nickel monoaluminide (Pm-3m, no. 221), platinum diffusing by the vacancy mechanism, on the Al sublattice, in a pair with one Al vacancy | optB86b-vdW on r²SCAN geometries (remark: not checked against measurements; an upper bound; activation energies built on it missed their lab check) | migration energy for three-dimensional diffusion: 2.12 eV | energy of the highest solute–vacancy exchange transition state above the lowest-energy solute–vacancy pair: 1.09 eV
zinc-blende indium phosphide, Al_i migration, path: the lowest for long-range travel, charge +3 | r2SCAN | migration energy: 1.64 eV